trigonal InNiVBr6 [P312, no. 149] was studied in hybrid DFT (HSE06) (remark: not the ground state), where its lowest optical phonon at the zone centre (negative if imaginary) equals 45.34 cm⁻¹.
Within DFT-PBEsol, Hf2CrIn [P4/mmm] (+2.4% uniaxial strain along [100]) (remark: doubtful: differences from other cells or methods may come from unequal k-meshes, smearings or other settings; without LO-TO splitting) is found to have a highest zone-center phonon of 206 cm⁻¹.
monoclinic MnSnS4 [P2/m, no. 10] (+4.5% shear strain between [010] and [001]) was studied in MS-PBEl, where its magnetic moment equals 0.5 μB per atom.
hexagonal BiTeCl (bismuth tellurochloride) [P63mc, no. 186] was studied in PET-MAD-S 1.6+D3(BJ) (machine-learned potential), where its volume equals 33 Å³ per atom.